Calculated properties

formula & space group & system & functional & result \\
\hline
Li2BiSbS4 & Pmn21 & - & r²SCAN+D4 & volume per atom 22.6 Å3/atom \\
Sc$_3$Ru$_4$Bi intermetallic & Im$\bar{3}$m, cubic & (110) surface plane & r²SCAN+rVV10 & γ$_{surf}$ 2.12 J/m² \\
Bi$_3$GeVMoO$_{12}$ & P1, triclinic & - & DFT-r2SCAN & volume per atom 13.4 Å3/atom \\
cobalt silicide (Co$_3$Si) & Fm$\bar{3}$m, cubic & - & revTPSS & enthalpy of formation -0.35 eV atom⁻¹ \\
titanium tungsten nitride (TiW$_2$N$_4$) & Pmma, orthorhombic & - & DFT-r2SCAN & magnetization M 0.00 Bohr magnetons per atom \\
Tm$_2$ZrNi$_2$ intermetallic & C2/m, monoclinic & - & DFT-r2SCAN & volume per atom 20.2 Å3/atom \\
Ni$_2$GeAs & P$\bar{6}$m2, hexagonal & - & DFT-r2SCAN & ρ$_{calc}$ 7.93 g/cm³; E$_{compound}$ − E$_{competing}$ phases 5 meV atom⁻¹; atomization energy per atom 4.29 eV atom⁻¹; DOS at the Fermi level 0.58 per eV per atom \\
Hf$_{12}$Ta$_2$CdGa$_4$C$_8$Bi$_4$ & P2/m, monoclinic & - & r²SCAN+rVV10 & ρ$_{calc}$ 11.32 g/cm³; atomization energy per atom 6.62 eV atom⁻¹; DOS at the Fermi level 0.27 per eV per atom \\